First-principles data

## HfNb3Si2C6 [P3m1], on the lattice of HfTi3Si2C6
optB88-vdW results
computed bandgap: 0.00 eV

## SrSn5 [P6/mmm], same cell size and shape as SrIn5
LDA results
N(E) within ~0.2 eV of E_F: 0.417 states/eV per atom

## BaCaS4 [P2/c]
GGA-PBEsol results
ε_s: 11.2

## MgHgS2 [R-3m]
r2SCAN+D3(BJ) results
E_f: -0.95 eV per atom

## TeS2 [P-3m1]
RPA@r2SCAN results
total-energy difference E − E_C2: 83.86 meV per atom

## HfMo2N [P4/nmm]
r²SCAN results
remark: without LO-TO splitting
highest-frequency Γ mode without LO–TO splitting: 583 cm⁻¹

## Ti2Ge3C5 [P3m1]
HSE results
computed bandgap: 1.65 eV

## Sr3Al2O6 [I4/mmm], at 6 GPa
PBEsol0 results
mean atomic volume: 12.0 Å³/atom

## BaSrO2 [Pbcm], 2/2 SL
GGA-PBEsol results
computed bandgap: 2.63 eV

## CuAgGa4As2S4 [C222]
r²SCAN results
harmonic mean of the directional hole effective masses: 0.230 m_e
maximum phonon frequency at Γ (simulation cell): 343.2 cm⁻¹
E_mix (ref. CuGa2AsS2 and AgGa2AsS2, both I-4m2): 7.751 meV per atom

## PbN3Cl [P2_1/m]
HSE results
computed bandgap: 3.85 eV

## Ta6Mn4CoPd [I4/mmm]
rMS-RPBEl results
N(E) within ~0.4 eV of E_F: 0.589 states/eV per atom
spin polarization ratio near the Fermi energy: 8.84 %
maximum spin magnetic moment on a single atom: 1.596 μB

## MgZn3Te4 [P-4m2]
r²SCAN results
mean atomic volume: 29.8 Å³/atom

## Ta2Os [P-3m1]
SevenNet-l3i5 (machine-learned potential) results
E_f: -0.30 eV per atom

## Zn2SiO4 [I-42m]
LDA results
m_e*: 0.35 m_e

## Ba8Ge2AsP [I4/mmm]
HSE results
polycrystalline longitudinal sound velocity: 3.082 km/s
shear sound speed (polycrystalline): 1.675 km/s
elastic-constant Debye temperature T_D: 161.2 K

## ZrInZn2 [I-4m2]
SCAN results
E_f: -0.15 eV per atom

## B1 CdSe, +1% isotropic strain within the (001) plane
HSE results
E(ε) − E(0): 1.752 meV per atom
half-trace of the in-plane stress tensor (compression negative): 1.187 GPa

## Li2GeSe3 [Imm2]
r²SCAN results
min. optical phonon freq. at Γ (imag. as negative): 51.08 cm⁻¹

## BaFe2C2 [I4/mmm], +3% isotropic strain within the (001) plane
r²SCAN results
remark: without LO-TO splitting
highest-frequency Γ mode without LO–TO splitting: 572 cm⁻¹

## BaIn2 [Imma], +1.5% biaxial strain in the (001) plane
r2SCAN+SOC results
N(E) within ~0.2 eV of E_F: 0.191 states/eV per atom
E(ε) − E(0): 2.877 meV per atom
half-trace of the in-plane stress tensor (compression negative): 0.904 GPa

## Sn7Ge [I-42m]
vdW-DF3-opt2 results
E_f: 0.03 eV per atom

## L12 Pd3Pb
GGA-PBEsol results
VRH Poisson's ratio: 0.346
polycrystalline longitudinal sound velocity: 4.189 km/s
shear sound speed (polycrystalline): 2.034 km/s
elastic-constant Debye temperature T_D: 267.5 K

## Ta2NbRu2Cu [P4mm]
PET-OMat-S (machine-learned potential) results
remark: doubtful: it relaxed to a cell whose proportions differ from the given one's by over 8%
mean atomic volume: 15.7 Å³/atom